r2SCAN, static, by perturbation theory predicts that LiF (#187) has a static powder SHG coefficient of 0.00 pm/V and a maximum static SHG coefficient for parallel polarizations of 0.00 pm/V.
r2SCAN predicts that La<sub>4</sub>PdO<sub>7</sub> (#12) has a net magnetization of 0.0 μ_B/atom.